Computed values

r2SCAN+U run on Mn2O3 (C2/c) finished: E_form = -1.98 eV per atom; vs experiment: Mn2O3 (phase not stated): formation enthalpy -959.8 kJ/mol (298 K)
an independent-particle absorption spectrum (r2SCAN+rVV10, shifted to HSE06's gap) run on Ba2SbCl (R-3m) finished: maximum theoretical power conversion efficiency (PCE) of a solar absorber layer 100 nm thick = 22.9 %, double refraction for 589 nm light = 0.257, n at 589 nm = 2.87, calculated blueshift of the optical absorption onset from the electronic band gap = 0.14 eV
r2SCAN+rVV10 run on KUO2(BO3) (P1) finished: calculated VBM–CBM gap = 2.41 eV
a thermal average over PBEsol's bands (fitted to HSE06's, with spin-orbit coupling) run on NaLiAl₂Te₄ (I4̄, tetragonal), carriers: holes finished: m*h,cond (HSE06 bands) = 0.698 mₑ
r2SCAN meta-GGA run on CaHg5Zn2 (Immm) finished: mass density = 10.78 g/cm^3, decomposition energy ΔEd (compound minus competing phases) = 96 meV atom⁻¹, cohesive energy = 1.06 eV per atom, electronic density of states at the Fermi level N(EF) = 0.34 per eV per atom
r2SCAN+rVV10 run on NaCaI₃ (Pnma, orthorhombic) finished: DOS effective mass of electrons mde = 1.24 mₑ, lightest principal electron mass = 0.67 mₑ, electron effective mass in the heaviest direction = 1.26 mₑ, CB to CB+1 separation ΔE at the CBM k-point = 0.00 eV, hole density-of-states effective mass = 1.69 mₑ, lowest hole effective mass in any crystal direction = 0.56 mₑ
a fit to the RPA's screening (on r2SCAN's bands) run on Cs₄K₂(O₂)₃ (Immm, orthorhombic) finished: reciprocal screening length = 1.27 Å⁻¹
r2SCAN+rVV10 run on ThBeSi (P6₃/mmc, hexagonal) finished: E_form = -0.69 eV per atom
linear response in r2SCAN run on Tl7Se8 (Fm-3m) finished: electron-phonon coupling parameter λel-ph = 0.99
PBE against the same mixture run on kotulskite (PdTe), compare: mixture finished: formation energy from competing phases (GGA-PBE) = 10 meV atom⁻¹
r2SCAN+rVV10 run on ZnTe (Cmcm) finished: spectral width of the hyperbolic region = 0.15 eV, C* value in CIELAB colour space = 5, CIE L* = 67, a* (+ red, − green) = -1, b* color value (+ yellow, − blue) = -5, lowest principal plasma energy = 2.61 eV
the Bethe-Salpeter equation (on r2SCAN's bands) run on Sr2Ca2SnS5 (C2/m), gap: G0W0 finished: splitting between the lowest singlet exciton and the first bright exciton = 0.000 meV, energy spacing from the lowest singlet exciton (S1) to the first nondark one = 0.000 meV
r2SCAN meta-GGA run on BaAu₄Cd₂ (Pnnm, orthorhombic) finished: E_form = -0.49 eV per atom
a calculation of effective masses (r2SCAN on HSE06's structure, without spin-orbit coupling) run on Sr2BiTaO6 (P-1) finished: average effective mass of holes with the r²SCAN functional = 0.97 mₑ, DOS effective mass of electrons mde = 0.72 mₑ, lightest principal electron mass = 0.57 mₑ, electron effective mass in the heaviest direction = 1.10 mₑ, CB to CB+1 separation ΔE at the CBM k-point = 0.32 eV, hole density-of-states effective mass = 1.23 mₑ
r2SCAN meta-GGA run on Hf₃Tc₃GaGe₂ (P6̄2m, hexagonal) finished: ω_log (r2SCAN) = 14.2 meV, intrinsic London penetration depth calculated with r²SCAN = 113 nm, clean-limit coherence length = 149 nm, spread of SC gap Δ(k) over the FS, r2SCAN = 79 %, λ⟨ω²⟩ (r2SCAN) = 151 meV²
r2SCAN+rVV10 run on CoTe₂ (C2/m, monoclinic) finished: maximum on-site magnetic moment = 0.64 μ_B, magnetisation μ0M = 0.00 T, absolute value of the spin polarization at EF = 0.0 %, energetic preference for ferromagnetism over the lowest-lying alternative ordering = -7 meV per magnetic atom